Simulation summary

When Ca<sub>4</sub>Cu<sub>3</sub>Ga (Amm2) (element: H) is calculated with r2SCAN meta-GGA, the computed energy gap E<sub>g</sub> of the hydrogen-filled host is 0.00 eV.